Computed values

We ran PBEsol on MnAlSi [P4/nmm, #129] and found that its density is 4.460 g/cm^3, its mean nearest-neighbor separation is 2.428 Å, its a is 3.788 Å, its c-axis length is 5.708 Å and its average nearest-neighbor distance around Si (CN = 9) is 2.539 Å.
When Zr2GeSiO8 [I-4, #82] is calculated with r2SCAN, the density is 5.583 g/cm^3, the mean nearest-neighbor separation is 1.785 Å, the a is 4.812 Å, the c-axis length is 10.56 Å and the average nearest-neighbor distance around Zr (CN = 8) is 2.212 Å.
When Ag is calculated with PBEsol, the density is 10.78 g/cm^3, the mean nearest-neighbor separation is 2.864 Å, the a is 4.051 Å and the average nearest-neighbor distance around Ag (CN = 12) is 2.864 Å. In the lab, Ag (Fm-3m) shows a density of 10.49 g/cm³ (cubic) and a = 4.08 Å (cubic, 300 K).
When Sr2SeSO6 [Pm] (1 + 1 superlattice) is calculated with PBEsol, the density is 4.389 g/cm^3, the mean nearest-neighbor separation is 1.821 Å, the a is 4.421 Å, the lattice constant b is 5.344 Å, the c-axis length is 6.394 Å and the lattice angle β of the conventional cell is 106.8 deg.
We ran PBE on CeYCu2Zn2P4 [Pc, #7] (superlattice with 2/2 periodicity) and found that its density is 5.541 g/cm^3, its mean nearest-neighbor separation is 2.483 Å, its a is 6.615 Å, its lattice constant b is 7.992 Å, its c-axis length is 6.925 Å and its lattice angle β of the conventional cell is 90.06 deg.
When BaCaNCl [R3m] is calculated with PBE, the density is 4.027 g/cm^3, the mean nearest-neighbor separation is 2.686 Å, the a is 3.862 Å and the c-axis length is 21.73 Å.
We ran PBE on AlN and found that its density is 3.201 g/cm^3, its mean nearest-neighbor separation is 1.902 Å, its a is 3.129 Å, its c-axis length is 5.016 Å and its average nearest-neighbor distance around Al (CN = 4) is 1.905 Å. When it is measured, the density is 3.26 g/cm³ (hexagonal, theoretical) and a = 3.112, c = 4.98 Å.
When LaYLuAlO6 [R3, #146] (superlattice with 2/2 periodicity) is calculated with r2SCAN, the density is 6.543 g/cm^3, the mean nearest-neighbor separation is 2.056 Å, the a is 5.599 Å, the c-axis length is 29.49 Å, the average nearest-neighbor distance around Y (CN = 6) is 2.273 Å and the average nearest-neighbor distance around Lu (CN = 6) is 2.242 Å.